First-principles data

r2SCAN with semicore states predicts that an In atom (bonded to 6 O at 2.04 to 2.49 Å) in indium zinc oxide (amorphous, 1 In per 1 Zn) (pristine, quenched model 4) (remark: such values missed their lab check, which had only other elements; a learned potential made the glass) has a ¹¹⁵In quadrupolar coupling constant C_Q of -349 MHz. HSE06 on r2SCAN geometries predicts that an In atom (neighbours O at 2.03, 2.13, 2.16, 2.22 and 2.29 Å; nearest metal Zn at 3.07 Å; 2.91 Å from the defect) at interstitial H (charge +1; as a hydroxyl; nearest metals Zn at 2.4 Å, Zn at 2.4 Å, In at 2.6 Å, Zn at 2.7 Å and In at 2.9 Å) in amorphous phase of InGaZnO4 (3 K/ps quench) (remark: such values missed their lab check, which had only other elements; a learned potential made the glass) has a ¹¹⁵In quadrupolar coupling constant C_Q of -279 MHz and an asymmetry parameter η of the electric field gradient tensor of 0.61. DFT-r2SCAN predicts that an In atom (bonded to 5 O; 2.99 Å from the defect) at interstitial H (charge -1; as a hydroxyl; nearest metals In at 2.3 Å, In at 2.6 Å, In at 2.7 Å, In at 2.8 Å and In at 3.0 Å) in non-crystalline In2O3 (remark: such values missed their lab check, which had only other elements; a learned potential made the glass; it may ionize in a larger cell; metals trap two of the electrons, and in HSE06 such forms are almost never as stable as charge +1; includes a lasting rearrangement of the glass) has a ¹¹⁵In quadrupolar coupling constant C_Q of 188 MHz and an asymmetry parameter η of the electric field gradient tensor of 0.87. r2SCAN with semicore states gives an In atom (bonded to 5 O at 2.07 to 2.20 Å) in amorphous In-Zn oxide (In:Zn = 2:1) (defect-free, quenched sample 1) (remark: such values missed their lab check, which had only other elements; a learned potential made the glass) a ¹¹⁵In quadrupolar coupling constant C_Q of 145 MHz. HSE06 on r2SCAN geometries gives an In atom (bonded to 5 O; to 6 O without the defect; 2.35 Å from the defect) at an O vacancy holding one H (charge +1; as H on metal; the missing O was bonded to 3 In; nearest metals In at 2.1 Å, In at 2.2 Å, In at 2.3 Å, In at 3.5 Å and In at 3.8 Å) in amorphous oxide with a metal composition of In:Ga:Zn = 10:1:1 (remark: such values missed their lab check, which had only other elements; a learned potential made the glass; the sign means little, as η is near 1) a ¹¹⁵In quadrupolar coupling constant C_Q of 191 MHz. LAK on r2SCAN geometries gives an In atom (bonded to 5 O; 3.84 Å from the defect) at interstitial H (charge +1; as a hydroxyl; nearest metals In at 2.4 Å, In at 2.8 Å, Zn at 2.8 Å, In at 2.8 Å and In at 2.9 Å) in amorphous oxide with a metal composition of In:Ga:Zn = 3:1:1 (remark: such values missed their lab check, which had only other elements; a learned potential made the glass) a ¹¹⁵In quadrupolar coupling constant C_Q of 165 MHz. LAK on r2SCAN geometries gives an In atom (with a share of the trapped electrons; neighbours O at 2.19, 2.20, 2.24, 2.28 and 2.63 Å; nearest metal Ga at 2.78 Å; 1.84 Å from the defect) at an O vacancy (charge 0; the missing O was bonded to 2 In and 1 Ga; nearest metals Ga at 1.4 Å, In at 1.8 Å, In at 2.3 Å, Zn at 2.7 Å and Zn at 3.4 Å) in amorphous oxide with a metal composition of In:Ga:Zn = 4:2:3 (remark: such values missed their lab check, which had only other elements; a learned potential made the glass; the sign means little, as η is near 1) a ¹¹⁵In quadrupolar coupling constant C_Q of -241 MHz and an asymmetry parameter η of the electric field gradient tensor of 0.92. DFT-r2SCAN gives an In atom (bonded to 5 O; to 6 O without the defect; 3.02 Å from the defect) at interstitial H (charge -1; as H on metal; nearest metals Zn at 1.8 Å, In at 1.8 Å, In at 2.8 Å, Ga at 2.9 Å and In at 3.0 Å) in amorphous oxide with a metal composition of In:Ga:Zn = 4:1:1 (remark: such values missed their lab check, which had only other elements; a learned potential made the glass; usually not the lowest form at this charge) a ¹¹⁵In quadrupolar coupling constant C_Q of 232 MHz and an asymmetry parameter η of the electric field gradient tensor of 0.26. LAK on r2SCAN geometries gives an In atom (bonded to 6 O at 2.10 to 2.65 Å) in amorphous In-Ga-Zn oxide (In:Ga:Zn = 2:1:1) (defect-free, quenched sample 6) (remark: such values missed their lab check, which had only other elements; a learned potential made the glass) a ¹¹⁵In quadrupolar coupling constant C_Q of 254 MHz. DFT-r2SCAN gives an In atom (bonded to 5 O; to 6 O without the defect; 2.50 Å from the defect) at an O vacancy holding two H (charge +2; as one H on metal and a hydroxyl; the missing O was bonded to 2 In, 1 Ga and 1 Zn; nearest metals Ga at 1.8 Å, In at 2.2 Å, Zn at 2.5 Å, In at 2.5 Å and In at 3.6 Å) in amorphous oxide with a metal composition of In:Ga:Zn = 2:3:1 (remark: such values missed their lab check, which had only other elements; a learned potential made the glass) a ¹¹⁵In quadrupolar coupling constant C_Q of 212 MHz and an asymmetry parameter η of the electric field gradient tensor of 0.43. HSE06 on r2SCAN geometries predicts that an In atom (bonded to 4 O and 1 H; to 5 O without the defect; 1.98 Å from the defect) at interstitial H (charge -1; as H on metal; nearest metals Ga at 1.8 Å, In at 2.0 Å, In at 2.7 Å, In at 3.1 Å and In at 3.4 Å) in indium gallium oxide (amorphous, 1 In per 1 Ga) (remark: such values missed their lab check, which had only other elements; a learned potential made the glass; usually not the lowest form at this charge; includes a lasting rearrangement of the glass) has a ¹¹⁵In quadrupolar coupling constant C_Q of -294 MHz. DFT-r2SCAN gives an In atom (bonded to 6 O; 3.50 Å from the defect) at an O vacancy holding two H (charge 0; as two H on metals; the missing O was bonded to 1 In and 3 Zn; nearest metals Zn at 1.9 Å, Zn at 1.9 Å, In at 2.1 Å, Zn at 2.2 Å and In at 3.6 Å) in amorphous oxide with a metal composition of In:Ga:Zn = 5:1:6 (remark: such values missed their lab check, which had only other elements; a learned potential made the glass) a ¹¹⁵In quadrupolar coupling constant C_Q of -164 MHz and an asymmetry parameter η of the electric field gradient tensor of 0.63. DFT-r2SCAN gives an In atom (bonded to 6 O; 3.97 Å from the defect) at an O vacancy holding one H (charge +1; as H on metal; the missing O was bonded to 3 Ga; nearest metals Ga at 1.9 Å, Ga at 2.1 Å, Ga at 2.3 Å, In at 3.0 Å and Ga at 3.4 Å) in indium gallium oxide (amorphous, 1 In per 5 Ga) (remark: such values missed their lab check, which had only other elements; a learned potential made the glass) a ¹¹⁵In quadrupolar coupling constant C_Q of -201 MHz and an asymmetry parameter η of the electric field gradient tensor of 0.77. HSE06 on r2SCAN geometries gives an In atom (bonded to 4 O; to 6 O without the defect; 2.64 Å from the defect) at an O vacancy holding two H (charge 0; as two H on metals; the missing O was bonded to 4 In; nearest metals In at 2.3 Å, In at 2.6 Å, In at 2.6 Å, In at 2.8 Å and Zn at 3.0 Å) in indium zinc oxide (amorphous, 1 In per 2 Zn) (remark: such values missed their lab check, which had only other elements; a learned potential made the glass) a ¹¹⁵In quadrupolar coupling constant C_Q of 251 MHz. HSE06 on r2SCAN geometries gives an In atom (bonded to 5 O at 2.07 to 2.27 Å) in amorphous In-Ga-Zn oxide (In:Ga:Zn = 2:1:2) (defect-free, quenched sample 1) (remark: such values missed their lab check, which had only other elements; a learned potential made the glass) a ¹¹⁵In quadrupolar coupling constant C_Q of 219 MHz. DFT-r2SCAN gives an In atom (bonded to 5 O; 3.57 Å from the defect) at an O vacancy holding one H (charge -1; as H on metal; the missing O was bonded to 3 In; nearest metals In at 2.1 Å, In at 2.1 Å, In at 2.3 Å, In at 3.5 Å and Zn at 3.5 Å) in indium zinc oxide (amorphous, 1 In per 5 Zn) (remark: such values missed their lab check, which had only other elements; a learned potential made the glass; it may ionize in a larger cell; metals trap two of the electrons, and in HSE06 such forms are almost never as stable as charge +1) a ¹¹⁵In quadrupolar coupling constant C_Q of -170 MHz and an asymmetry parameter η of the electric field gradient tensor of 0.68.